ordered Sn0.6Ge0.4(100) surface (P4/mbm), 4.0-Å-thick slab; r²SCAN; vacuum work function: 4.60 eV
ordered W0.5Mo0.5Se2 (Pmmn), bismuth-on-selenium substitution (Bi_Se) (next to 2 Mo and 1 W), doped with 6.25% bismuth; r2SCAN+D3(BJ); cell parameter a: 3.307 angstrom; b: 13.29 angstrom; c lattice constant: 5.727 angstrom; doped-site bond distance d_avg, averaged over the 3 nearest neighbours: 2.858 angstrom; relative change in volume per atom: 2.276 %